DFT results

[r2SCAN+rVV10 shifted to the HSE06 gap] Cs4PmAc3S8 (No. 166): n∞ = 2.10, clamped-ion dielectric permittivity ε(∞) = 4.40, index of refraction at 589 nm = 2.19, birefringence Δn at long wavelengths = 0.067, 589 nm birefringence = 0.084, constringence = 16
[r2SCAN shifted to the HSE06 gap] Na4SnO3 (Cc): n∞ = 1.89, clamped-ion dielectric permittivity ε(∞) = 3.59, index of refraction at 589 nm = 2.04, birefringence Δn at long wavelengths = 0.065, 589 nm birefringence = 0.097, constringence = 6.4
[r2SCAN+rVV10 shifted to the HSE06 gap] AuAsSe (No. 29): n∞ = 3.99, clamped-ion dielectric permittivity ε(∞) = 15.9, index of refraction at 589 nm = 5.12, birefringence Δn at long wavelengths = 1.071, 589 nm birefringence = 2.611, optical absorption edge at 1 μm⁻¹ (direct transitions only) = 1.06 eV
[r2SCAN+rVV10 shifted to the HSE06 gap] Mg3MnSe4 (No. 215): n∞ = 2.14, clamped-ion dielectric permittivity ε(∞) = 4.58, index of refraction at 589 nm = 2.23, constringence = 16, optical absorption edge at 1 μm⁻¹ (direct transitions only) = 3.36 eV, computed blueshift of the absorption onset from the bandgap = 0.07 eV
[r2SCAN+rVV10 shifted to the HSE06 gap] CsCdPuSe3 (No. 63): n∞ = 2.22, clamped-ion dielectric permittivity ε(∞) = 4.91, index of refraction at 589 nm = 2.33, birefringence Δn at long wavelengths = 0.149, 589 nm birefringence = 0.218, optical absorption edge at 1 μm⁻¹ (direct transitions only) = 2.73 eV
[r2SCAN+rVV10 shifted to the HSE06 gap] C3H5N3O2 (No. 33): n∞ = 1.65, clamped-ion dielectric permittivity ε(∞) = 2.71, index of refraction at 589 nm = 1.67, birefringence Δn at long wavelengths = 0.207, 589 nm birefringence = 0.220, constringence = 44
[r2SCAN+rVV10 shifted to the HSE06 gap] C12H22F3OP (Cc): n∞ = 1.61, clamped-ion dielectric permittivity ε(∞) = 2.58, index of refraction at 589 nm = 1.63, birefringence Δn at long wavelengths = 0.076, 589 nm birefringence = 0.093, constringence = 42
[r2SCAN shifted to the HSE06 gap] KPd2F5 (No. 62): n∞ = 1.75, clamped-ion dielectric permittivity ε(∞) = 3.06, index of refraction at 589 nm = 1.81, birefringence Δn at long wavelengths = 0.108, 589 nm birefringence = 0.127, constringence = 12
[r2SCAN+rVV10 shifted to the HSE06 gap] KNbPSe5 (No. 12): n∞ = 2.64, clamped-ion dielectric permittivity ε(∞) = 6.95, index of refraction at 589 nm = 3.03, birefringence Δn at long wavelengths = 0.148, 589 nm birefringence = 0.414, optical absorption edge at 1 μm⁻¹ (direct transitions only) = 1.49 eV
[r2SCAN shifted to the HSE06 gap] YSc2PuO8 (No. 65): n∞ = 2.25, clamped-ion dielectric permittivity ε(∞) = 5.04, index of refraction at 589 nm = 2.40, birefringence Δn at long wavelengths = 0.138, 589 nm birefringence = 0.169, optical absorption edge at 1 μm⁻¹ (direct transitions only) = 2.73 eV
[r2SCAN+rVV10 shifted to the HSE06 gap] RbAgTe (No. 194): n∞ = 2.49, clamped-ion dielectric permittivity ε(∞) = 6.19, index of refraction at 589 nm = 2.82, birefringence Δn at long wavelengths = 0.574, 589 nm birefringence = 0.888, optical absorption edge at 1 μm⁻¹ (direct transitions only) = 1.41 eV
[r2SCAN+rVV10 shifted to the HSE06 gap] Sr3SnTe4 (No. 123): n∞ = 3.16, clamped-ion dielectric permittivity ε(∞) = 9.97, birefringence Δn at long wavelengths = 0.610, 589 nm birefringence = 0.952, optical absorption edge at 1 μm⁻¹ (direct transitions only) = 1.20 eV, computed blueshift of the absorption onset from the bandgap = 0.02 eV
[r2SCAN+rVV10 shifted to the HSE06 gap] Ba4SbPO (I4mm): n∞ = 2.75, clamped-ion dielectric permittivity ε(∞) = 7.54, index of refraction at 589 nm = 3.18, birefringence Δn at long wavelengths = 0.024, 589 nm birefringence = 0.374, optical absorption edge at 1 μm⁻¹ (direct transitions only) = 1.23 eV
[r2SCAN+U shifted to the HSE06 gap] CeZnB5O10 (P21/c): n∞ = 1.70, clamped-ion dielectric permittivity ε(∞) = 2.89, index of refraction at 589 nm = 1.71, birefringence Δn at long wavelengths = 0.032, 589 nm birefringence = 0.032, constringence = 92
[r2SCAN+rVV10 shifted to the HSE06 gap] CsSbP2S7 (C2): n∞ = 2.45, clamped-ion dielectric permittivity ε(∞) = 6.02, index of refraction at 589 nm = 2.68, birefringence Δn at long wavelengths = 0.216, 589 nm birefringence = 0.353, constringence = 6.9
[r2SCAN+rVV10 shifted to the HSE06 gap] CsAgMgBr4 (No. 11): n∞ = 1.80, clamped-ion dielectric permittivity ε(∞) = 3.23, index of refraction at 589 nm = 1.83, birefringence Δn at long wavelengths = 0.033, 589 nm birefringence = 0.036, constringence = 32
[r2SCAN+rVV10 shifted to the HSE06 gap] Cs3Rb(O2)4 (I-42m): n∞ = 1.55, clamped-ion dielectric permittivity ε(∞) = 2.39, index of refraction at 589 nm = 1.59, birefringence Δn at long wavelengths = 0.045, 589 nm birefringence = 0.016, optical absorption edge at 1 μm⁻¹ (direct transitions only) = 2.56 eV
[r2SCAN shifted to the HSE06 gap] Ca2AgCoN2 (Pmmm): n∞ = 3.19, clamped-ion dielectric permittivity ε(∞) = 10.2, index of refraction at 589 nm = 3.46, birefringence Δn at long wavelengths = 0.187, 589 nm birefringence = 1.226, optical absorption edge at 1 μm⁻¹ (direct transitions only) = 1.24 eV
[r2SCAN+U shifted to the HSE06 gap] CeNdO2Cl2 (No. 99): n∞ = 1.92, clamped-ion dielectric permittivity ε(∞) = 3.70, index of refraction at 589 nm = 1.95, birefringence Δn at long wavelengths = 0.034, 589 nm birefringence = 0.035, constringence = 52
[r2SCAN+U shifted to the HSE06 gap] Y2MnCrO6 (P21/c): n∞ = 2.20, clamped-ion dielectric permittivity ε(∞) = 4.85, index of refraction at 589 nm = 2.35, birefringence Δn at long wavelengths = 0.150, 589 nm birefringence = 0.277, optical absorption edge at 1 μm⁻¹ (direct transitions only) = 2.73 eV
[r2SCAN+rVV10 shifted to the HSE06 gap] Tl3Bi2PuSe6 (C2/m): n∞ = 3.27, clamped-ion dielectric permittivity ε(∞) = 10.7, index of refraction at 589 nm = 3.85, birefringence Δn at long wavelengths = 0.027, 589 nm birefringence = 0.063, optical absorption edge at 1 μm⁻¹ (direct transitions only) = 2.02 eV
[r2SCAN shifted to the HSE06 gap] Rb3Na2PbF9 (No. 164): n∞ = 1.46, clamped-ion dielectric permittivity ε(∞) = 2.14, index of refraction at 589 nm = 1.48, birefringence Δn at long wavelengths = 0.017, 589 nm birefringence = 0.020, constringence = 43
[r2SCAN+rVV10 shifted to the HSE06 gap] PtCr2O8 (No. 12): n∞ = 2.53, clamped-ion dielectric permittivity ε(∞) = 6.40, index of refraction at 589 nm = 2.77, birefringence Δn at long wavelengths = 0.157, 589 nm birefringence = 0.257, optical absorption edge at 1 μm⁻¹ (direct transitions only) = 2.50 eV
[r2SCAN+rVV10 shifted to the HSE06 gap] AgF2 (No. 71): n∞ = 1.95, clamped-ion dielectric permittivity ε(∞) = 3.79, index of refraction at 589 nm = 2.12, birefringence Δn at long wavelengths = 0.728, 589 nm birefringence = 1.011, optical absorption edge at 1 μm⁻¹ (direct transitions only) = 2.95 eV